DFT results

formula, system, method, remark, result
low-cristobalite SiO2(101) carrying 4.9 single silanol (≡Si–OH) sites per nm², "etch step (*O)3Si(NH2) + HF(g) + H2O(g) → (*O)2SiF(NH2) + *OH + H2O(g) (HF breaking the Si-O back bond, with H2O as the proton's relay), 1.63 nm² surface cell", r2SCAN+rVV10, not checked against measurements, "co-adsorption energy of the two reactant molecules (negative if bound) -1.36 eV; E_rxn (non-interacting products minus non-interacting reactants) 0.16 eV; ΔE_rxn (separated reactants → separated products, best site found) -0.49 eV; relative energy of the adsorbed product state (separated reactants = 0) -0.36 eV"
"Si(100)-(2×1) slab fully H-capped at the dimers, one H per dimer atom", "etch step (*Si)2(*SiH)Si(OH) + H2O(g) + H2O(g) → (*Si)2Si(OH)2 + *SiH2 + H2O(g) (H2O breaking the Si-Si dimer bond, with a second H2O as the proton's relay), 1.18 nm² surface cell", HSE06-D3(BJ)//r2SCAN+rVV10, not checked against measurements, "co-adsorption energy of both molecules before reaction (negative if bound) -0.84 eV; energy of the separated products relative to the separated reactants -0.95 eV; reaction energy with products still adsorbed, relative to the separated reactants -1.20 eV; desorption energy (E_des) of the gas-phase product 0.25 eV"